At the DFT (PBEsol) level, HfS (P63/mmc) (on the lattice of TiS) shows a phonon-limited basal-plane resistivity at 300 K of 19.57 μΩ·cm, a 300 K lattice-scattering resistivity along c of 18.67 μΩ·cm, an e-ph coupling constant of 0.437 and an electron mean free path at 300 K of 9.106 nm. According to DFT-LDA, MgScCu (I4mm) has a volume of 17.7 Å^3/atom.